Simulation summary

When an unsupported 8-cation-layer (011) slab cleaved from ferroelectric o-HfO2 (Pca21) (c as the polar axis, biaxial strain of -3%, no adsorbates) is calculated with r²SCAN+rVV10 (remark: not checked against measurements; it may have no barrier to the lower form; only metastable), the polar displacement in the film's middle as a share of the bulk's (along the bulk's direction) is 63 %, the polar displacement of the cations relative to the anions in the film's middle (in-plane magnitude) is 0.215 Å and the polar displacement of the cations relative to the anions in the film's middle (toward the positive face) is 0.073 Å.